According to r2SCAN on r2SCAN+rVV10 geometries, a C atom (bonded to 3 H and C; C-C 1.50 Å; one of 2 alike) of intact adsorbed (3-aminopropyl)triethoxysilane on bare Ru(0001) (coverage 0.63 per nm²) has a ground-state Bader charge of C of -0.04 e, a Bader charge on C in the core-hole state, including the charge of the hole of -1.12 e, an increase in the adsorbate's Bader electron population with the core hole (an overestimate of the charge transfer) of 0.38 and an initial-state C 1s CLS range over like atoms (max − min) of 0.13 eV. At the r2SCAN on r2SCAN+rVV10 geometries level, a C atom (in C3H7O; bonded to H, O and 2 C) of reacted iPrOH (split into C3H7O (on Ta) and H (on Ta)) on bare θ-TaN(0001), ending in Ta (surface coverage 1.12 nm⁻²) (remark: the surface is metastable, as it has a lower form; other products may be lower) shows a ground-state Bader charge of C of 0.37 e, a Bader charge on C in the core-hole state, including the charge of the hole of -0.68 e and an increase in the adsorbate's Bader electron population with the core hole (an overestimate of the charge transfer) of 0.47. According to r2SCAN on r2SCAN+rVV10 geometries, a C atom (in C8H21N2Si; bonded to H, N and C, and to 2 W of the surface) of reacted SiH2(NEt2)2 (split into C8H21N2Si (on W) and H (on W)) on bare W(110) (coverage 0.67 per nm²) (remark: other products may be lower) has a ground-state Bader charge of C of 0.01 e, a Bader charge on C in the core-hole state, including the charge of the hole of -0.81 e and an increase in the adsorbate's Bader electron population with the core hole (an overestimate of the charge transfer) of 0.71. According to r2SCAN on r2SCAN+rVV10 geometries, a C atom (bonded to H and 2 C; one of 4 alike) of intact adsorbed HfCp(NMe2)3 on hydroxylated wurtzite ZnO(0001) (5.6 bridging OH/nm²) (surface coverage 0.92 nm⁻²) (remark: the slab has an unscreened polarization field; partly dissociated, with a bond stretched by over 18%; a bond of the surface opens) has a ground-state Bader charge of C of -0.11 e, a Bader charge on C in the core-hole state, including the charge of the hole of -1.23 e, an increase in the adsorbate's Bader electron population with the core hole (an overestimate of the charge transfer) of 0.15 and an initial-state C 1s CLS range over like atoms (max − min) of 0.22 eV. According to r2SCAN (VASP), interstitial C atom at a coherent twin interface on the (111) plane of gold (Au) in Fm-3m has a Bader charge of C at the lowest-energy site in the fault of -0.3 e, a d_min(C–Au) at the minimum-energy site in the fault of 2.031 angstrom, a Bader charge of C far from the fault of -0.3 e, a smallest carbon–gold separation well away from the fault of 2.034 angstrom and a ΔV_rel at a site remote from the fault plane of 13.8 Å³. According to r2SCAN on r2SCAN+rVV10 geometries, a C atom (bonded to O and Ru) of intact adsorbed tricarbonyl(1,3-cyclohexadiene)ruthenium on pristine Cu(111) (surface coverage 1.14 nm⁻²) (remark: partly dissociated, with a bond stretched by over 18%; at best metastable, as a reacted form is lower) has a Bader charge on C in the core-hole state, including the charge of the hole of 0.32 e. According to r2SCAN meta-GGA, a silicon-on-carbon antisite adjacent to a scandium dopant on a silicon site (SiC–ScSi) in 4H-carborundum in P63mc (4H polytype, charge +3, on the Si site with 4 C at 1.88 to 1.89 Å and the C site with 4 Si at 1.89 Å, atom: C with 5 Si at 1.91 to 2.00 Å, 1.9 Å from the defect) has a ground-state Bader charge of C of -2.83 e and a defect-induced change in the Bader charge on carbon of -0.10 e. According to r2SCAN on r2SCAN+rVV10 geometries, a C atom (bonded to O, and to Ga of the surface) of intact adsorbed CO on clean GaAs(110) (surface coverage 0.74 nm⁻²) (remark: less sure, as electrons probably drifted into a level that the hole pulls down) has a Bader charge on C in the core-hole state, including the charge of the hole of 0.47 e and an increase in the adsorbate's Bader electron population with the core hole (an overestimate of the charge transfer) of 0.94. At the r2SCAN on r2SCAN+rVV10 geometries level, a C atom (in C6H18HfN3; bonded to 3 H and N; one of 6 alike) of the adsorbed product of the step Hf(NMe2)4 → Hf(NMe2)3* + NMe2* on pristine Pt(111) (surface coverage 0.94 nm⁻²) (remark: the program warned about the relaxation's electronic state; the product may have lower forms) shows a ground-state Bader charge of C of 0.41 e and an initial-state C 1s CLS range over like atoms (max − min) of 0.59 eV. According to r2SCAN on r2SCAN+rVV10 geometries, a C atom (in C2H6N; bonded to 3 H and N; C-N 1.44 Å; one of 3 alike) of the adsorbed product of the step Hf(NMe2)3* → Hf(NMe2)2* + NMe2* (earlier: Hf(NMe2)4 dissociates at its bond to NMe2) on bare monoclinic ZrO2(-111) (coverage 0.75 per nm²) (remark: the product may have lower forms) has a ground-state Bader charge of C of 0.41 e, a Bader charge on C in the core-hole state, including the charge of the hole of -0.72 e, an increase in the adsorbate's Bader electron population with the core hole (an overestimate of the charge transfer) of 0.22 and an initial-state C 1s CLS range over like atoms (max − min) of 0.74 eV. According to r2SCAN on r2SCAN+rVV10 geometries, a C atom (in C6H15O3Si; bonded to 3 H and C; one of 3 alike) of reacted Si(OEt)4 (split into C6H15FO3Si (with F from the slab, with no bond to the surface) and C2H5O (on Si)) on dimerized Si(100) (2×1) with a monolayer of F, one on each dimer atom (surface coverage 0.85 nm⁻²) (remark: other products may be lower) has a ground-state Bader charge of C of 0.03 e, a Bader charge on C in the core-hole state, including the charge of the hole of -1.10 e, an increase in the adsorbate's Bader electron population with the core hole (an overestimate of the charge transfer) of 0.06 and an initial-state C 1s CLS range over like atoms (max − min) of 0.15 eV. According to r2SCAN meta-GGA, a single C atom inserted into amorphous Ta4N (one supercell, lowest-energy site, neighbors Ta 2.16, Ta 2.18, Ta 2.19, Ta 2.22, Ta 2.25, Ta 2.28 Å) (remark: a most stable site has a host atom moved to another place, and a lower one may have been missed; a learned potential made the glass) has a C Bader charge of -1.97 e, an approximate partial atomic volume of carbon of 3.6 Å³ and a maximum atomic displacement in the host (occurring for N) of 2.92 angstrom. At the r2SCAN on r2SCAN+rVV10 geometries level, a C atom (in C2H5; bonded to 3 H and C) of reacted ZnEt2 (split into C2H5Zn (on Ga and O) and C2H5 (on Ga)) on β-Ga2O3 (010) surface without adsorbates (surface coverage 0.73 nm⁻²) (remark: the surface is metastable, as it has a lower form; other products may be lower) shows a ground-state Bader charge of C of 0.02 e, a Bader charge on C in the core-hole state, including the charge of the hole of -1.09 e and an increase in the adsorbate's Bader electron population with the core hole (an overestimate of the charge transfer) of 0.24. At the r2SCAN meta-GGA level, carbon diffusing interstitially in tantalum diboride (TaB2) in P6/mmm (rate-limiting transition state for 3D diffusion, C adjacent to 3 B) (remark: the real crystal is probably full of vacancies, unlike this ideal one) shows a Bader charge on C of -2.02 e and a V_Bader(C) of 8.9 Å³. According to r2SCAN meta-GGA, a carbon dopant on a nitrogen site adjacent to a beryllium dopant on a boron site (CN–BeB) in boron nitride (BN) in F-43m (charge 0, atom: C with 3 B at 1.55 Å and 1 Be at 2.04 Å, part of the defect) has a ground-state Bader charge of C of -1.78 e. According to r2SCAN on r2SCAN+rVV10 geometries, a C atom (in CHO2; bonded to H and 2 O, and to 2 Ti of the surface) of reacted HCOOH (split into CHO2 (on Ti) and H (on Ti)) on pristine Ti(0001) (surface coverage 0.84 nm⁻²) (remark: other products may be lower) has a ground-state Bader charge of C of 0.50 e, a Bader charge on C in the core-hole state, including the charge of the hole of -0.20 e and an increase in the adsorbate's Bader electron population with the core hole (an overestimate of the charge transfer) of 0.61. At the RPBE level, vacancy-trapped carbon in cobalt metal (Co) in P63/mmc (ferromagnetic, C with 5 Co neighbors) shows a Bader charge on C of -0.79 e, a V_Bader(C) of 9.0 Å³, a C magnetic moment of 0.11 μ_B and a defect-induced change in the total magnetic moment of -3.3 μ_B. At the r2SCAN on r2SCAN+rVV10 geometries level, a C atom (in C2H6In; bonded to 3 H and In; C-In 2.17 Å) of the adsorbed product of the step InMe3 → InMe2* + Me* on clean InP(110) (surface coverage 0.68 nm⁻²) (remark: the product may have lower forms) shows a ground-state Bader charge of C of -0.35 e, a Bader charge on C in the core-hole state, including the charge of the hole of -1.22 e and an increase in the adsorbate's Bader electron population with the core hole (an overestimate of the charge transfer) of 0.28. According to r2SCAN on r2SCAN+rVV10 geometries, a C atom (in C2H5Zn; bonded to 3 H and C) of the adsorbed product of the step O-H* + ZnEt2 → O-ZnEt* + C2H6 on TiN(111) slab capped by a complete O plane in place of the next N plane, with one O–H bond per three capping O atoms (surface coverage 1.08 nm⁻²) (remark: an idealized termination; the product may have lower forms; the hole is probably overscreened in this small cell) has a Bader charge on C in the core-hole state, including the charge of the hole of -1.11 e and an increase in the adsorbate's Bader electron population with the core hole (an overestimate of the charge transfer) of 0.39. At the r2SCAN meta-GGA level, a carbon interstitial defect (C_i) in zirconium (Zr) in P63/mmc (ground-state configuration, C adjacent to 6 Zr) shows a Bader charge on C of -2.23 e and a V_Bader(C) of 13.8 Å³. According to r2SCAN on r2SCAN+rVV10 geometries, a C atom (bonded to 3 H and Al) of intact adsorbed AlHMe2 on pristine Mo(110) (surface coverage 0.89 nm⁻²) (remark: partly dissociated, with a bond stretched by over 18%; at best metastable, as a reacted form is lower) has a ground-state Bader charge of C of -0.74 e, a Bader charge on C in the core-hole state, including the charge of the hole of -1.36 e and an increase in the adsorbate's Bader electron population with the core hole (an overestimate of the charge transfer) of 0.62. At the r2SCAN meta-GGA level, a lanthanum dopant on an aluminum site adjacent to a carbon dopant on an oxygen site (LaAl–CO) in α-aluminium oxide (charge 0, atom: C with 1 O at 1.71 Å, 3 Al at 1.90 to 1.98 Å and 1 La at 2.19 Å, part of the defect) shows a ground-state Bader charge of C of -1.56 e. At the r2SCAN on r2SCAN+rVV10 geometries level, a C atom (in a molecule with no bond to the surface; bonded to O and 2 C; one of 4 alike) of intact adsorbed Ni(acac)2 on α-cristobalite SiO2(101) with 4.9 single silanols per nm² (coverage 0.61 per nm²) (remark: less sure, as electrons probably drifted into a level that the hole pulls down) shows a Bader charge on C in the core-hole state, including the charge of the hole of -0.38 e and an increase in the adsorbate's Bader electron population with the core hole (an overestimate of the charge transfer) of 0.08. According to r2SCAN on r2SCAN+rVV10 geometries, a C atom (bonded to 2 H and 2 C; one of 2 alike) of intact adsorbed butanal on TiO2(001) (anatase, hydroxylated, terminal OH at 4.7 nm⁻²) (surface coverage 0.78 nm⁻²) (remark: the real surface's full reconstruction is left out; at best metastable, as a reacted form is lower; a bond of the surface opens) has a ground-state Bader charge of C of 0.02 e, a Bader charge on C in the core-hole state, including the charge of the hole of -1.07 e and an increase in the adsorbate's Bader electron population with the core hole (an overestimate of the charge transfer) of 0.15. According to r2SCAN on r2SCAN+rVV10 geometries, a C atom (bonded to 3 H and Pt, and to Hf of the surface) of intact adsorbed Pt(MeCp)Me3 on bare monoclinic HfO2(-111) (coverage 0.76 per nm²) has a ground-state Bader charge of C of -0.15 e, a Bader charge on C in the core-hole state, including the charge of the hole of -1.08 e and an increase in the adsorbate's Bader electron population with the core hole (an overestimate of the charge transfer) of 0.11. According to r2SCAN on r2SCAN+rVV10 geometries, a surface C atom (bonded to 3 C, and to C of the adsorbate; 0.1 Å above the adsorbate-free surface's top heavy atom) beside intact adsorbed acetic acid on hydrogen-free diamond(100) (2×1) symmetric-dimer surface (surface coverage 0.99 nm⁻²) (remark: a lower magnetic state wasn't used; at best metastable, as a reacted form is lower) has a ground-state Bader charge of C of -0.01 e and a Bader charge on C in the core-hole state, including the charge of the hole of -0.92 e.